{"formula": "monoclinic BiIn2GaS6 (010)", "sg": "P21/m, monoclinic", "case": "film thickness 7.6 Å", "xc": "HISS+SOC", "calculated band gap [eV]": 3.0}
{"formula": "hexagonal Zr4RuAlC2 (11-20)", "sg": "P-6m2, hexagonal", "case": "film thickness 4.9 Å", "xc": "r2SCAN", "mean distance to the nearest neighbour [Å]": 2.310, "distance between the film's outermost nuclei [Å]": 3.176, "shortest distance between two atoms [Å]": 2.137}
{"formula": "FeCo14Ge", "sg": "P4/mmm", "case": "neutral Co vacancy (site 2 of 5), 32-atom cell", "xc": "HSE06", "net spin moment of the cell [μB]": 56.69, "largest spin moment on one atom [μB]": 3.340}
{"formula": "tetragonal BaZnSe2", "sg": "P42/m, tetragonal", "xc": "PBEsol", "shear modulus (Hill average) [GPa]": 12.84, "Young's modulus (Hill average) [GPa]": 33.16, "elastic constant C11 [GPa]": 39.47, "elastic constant C12 [GPa]": 13.06, "elastic constant C13 [GPa]": 21.68, "elastic constant C33 [GPa]": 54.58}